Calculated properties

At the optB88-vdW//rev-vdW-DF2 level, CHCCCHCCHO* + O* → CHCCCHCCO* + OH* on Ir(100) (remark: not checked against measurements) shows a reaction energy (each species adsorbed separately) of -0.10 eV.
According to r²SCAN+rVV10, the reaction Ge2H6(g) → Ge2H5* + H* (dissociative adsorption; Ge2H5 goes to the Ge atom and H to the Sn atom) at the two atoms of one dimer (bare Ge and bare Sn) on H/Ge(001)-(2×1), H-covered everywhere but the reaction site (cell cross-section 2.56 nm² parallel to the surface) has a zero-point correction to the activation barrier (from the adsorbed state) of -0.08 eV, a zero-point correction to the transition-state energy (relative to the separated reactants) of -0.07 eV, a zero-point correction to the adsorption energy before reaction of 0.01 eV and a zero-point correction to the reaction energy (from the separated reactants to the product) of 0.00 eV.
At the PBEsol level, a 6-atom Mn cluster on Rh(111) (lowest heaped or upright form) shows a shortest Mn-Mn distance within the cluster of 2.28 Å, a shortest distance to a surface Rh atom of 2.43 Å, a net Bader charge on the cluster of 2.06 e, a net Hirshfeld spin moment on the cluster of 9.3 μB and an adhesion energy against the free cluster frozen in this shape (positive if bound) of 14.75 eV.
According to rev-vdW-DF2//r²SCAN+rVV10, the reaction Zn-O-H* + LaCp3 → Zn-O-La(C5H5)2* + CpH (next cycle's ligand exchange; following O-H* + ZnMe2 → O-ZnMe* + CH4 and then O-ZnMe* + H2O → O-Zn(OH)* + CH4; the grafted Zn is bonded to one O and one OH of the surface) on α-cristobalite SiO2(101) surface with 4.9 single silanol groups/nm² (calculated in a cell of 1.63 square nanometers) (remark: not checked against measurements; other bonds change too) has a reaction energy (from the separated reactants to the separated products) of -0.88 eV, a reaction energy (from the separated reactants to the adsorbed products, before desorption) of -1.58 eV and a desorption energy of the gaseous product of 0.70 eV.
At the ωB97M-V/SMD//B3LYP-D4 level, water-induced Si–Ge bond scission in aqueous SiF3-Ge(SiH3)3 (a molecular model of SiGe) (associative mechanism, in pure water, 3 extra water molecules treated explicitly) (remark: this method missed its lab check) shows an electronic energy of the product complex relative to the separated reactants of -113.8 kJ/mol.
At the r²SCAN ΔSCF level, an O atom (neighbours Zn at 1.86 Å (which has 4 O), Zn at 1.93 Å (4 O), In at 2.08 Å (4 O); 2.63 Å from the defect) at an O vacancy holding one H (charge -1; as H on metal; the missing O was bonded to 1 In, 1 Ga and 1 Zn; nearest metals Ga at 1.6 Å, Zn at 1.7 Å, In at 2.5 Å, Zn at 3.2 Å and Ga at 3.2 Å) in amorphous In-Ga-Zn-O (In:Ga:Zn = 1:2:1) (remark: not checked against measurements; a learned potential made the glass; metals trap two of the electrons, and in HSE06 such forms are almost never as stable as charge +1; without the cell's charged background, about 0.2 eV higher per unit of positive charge) shows a core-level O 1s binding-energy shift (relative to its element's mean in the defect-free film) of -0.60 eV.
According to PBEsol on HSE06 geometries, the Zr_{Hf}–Ta_{Hf} pair in monoclinic HfO2 (charge -1, spin 1, about C1 symmetry, nucleus: Ta with 7 O at 2.10 to 2.26 Å, part of the defect and with the most spin) has a net spin on the atom (in its Voronoi cell) of 1.010 electrons.
According to RPBE//rev-vdW-DF2, Hf(NH2)F2 adsorbed on Hf/N-terminated HfN(100) (remark: the same calculation in rev-vdW-DF2 missed its lab check) has a formation energy (against Hf(s), HF(g), NH3(g) and H2(g)) of -4.92 eV.